DFT results

At the DFT (PBEsol) level, KNaLiCu₃P₂ (space group R3m) shows a conduction-band effective mass of 0.12 m0.
According to DFT (PBEsol), SrB₂O₃F₂ (space group P31m) has a conduction-band effective mass of 0.51 m0.
According to DFT (PBEsol), AgSbS₂ (space group Pnma) (-0.5% (010) biaxial strain) (remark: doubtful) has a conduction-band effective mass of 0.33 m0.
At the TASK level, La₂Te₂S (space group R3̄m) (+3% (0001) biaxial strain) shows a conduction-band effective mass of 0.88 m0.
At the DFT (r2SCAN) level, Zn₂Sb₂O₇ (space group C2/m) (remark: doubtful: the cell may not be fully relaxed) shows a conduction-band effective mass of 0.29 m0.
At the DFT (PBEsol) level, FrCsAu₆Se₄ (space group C2/m) (remark: doubtful) shows a conduction-band effective mass of 0.32 m0.
According to WC, AlBN₂ (space group P4̄m2) (+1.5% (110) biaxial strain) has a conduction-band effective mass of 0.41 m0.
At the r2SCAN+D3(BJ) level, Hf2Sn3S4Se6 (space group P3m1) (+0.75% biaxial strain in the (0001) plane) shows a conduction-band effective mass of 0.56 m0.
At the DFT (LDA) level, Cs2PbZn2S4 (space group C2/m) (+0.8% biaxial strain in the (001) plane) shows a conduction-band effective mass of 0.49 m0.
According to DFT (r2SCAN), Al2SbAs (space group R-3m) (remark: doubtful: the gap is so narrow that the bands may be inverted) has a conduction-band effective mass of 0.20 m0.
According to DFT (LDA), BiGaTeO6 (space group P312) (remark: doubtful) has a conduction-band effective mass of 0.51 m0.
According to hybrid DFT (HSE06), ScBi₂O₄Cl (space group P4/mmm) has a conduction-band effective mass of 0.28 m0.
According to rVV10, C₅H₅NO (space group P4₁2₁2) (under an applied pressure of 6 GPa) (remark: doubtful) has a conduction-band effective mass of 2.06 m0.
At the DFT (LDA) level, C₄H₂N₁₀O₇ (space group Pc) (remark: doubtful) shows a conduction-band effective mass of 7.66 m0.
At the DFT (r2SCAN) level, LiZn₂SbSe₄ (space group I4̄2m) shows a conduction-band effective mass of 0.77 m0.
According to DFT (r2SCAN), ordered Al₀.₇₅Ga₀.₂₅O (space group C2) ((001)-plane biaxial strain: +2%, cell clamped out of plane) (remark: doubtful) has a conduction-band effective mass of 0.88 m0.